Computed values

formula & space group & functional & total magnetic moment per atom [μ_B/atom] \\
\hline
LaHfO$_2$(AsO$_4$) & P2/c & r2SCAN+rVV10 & 0.00 \\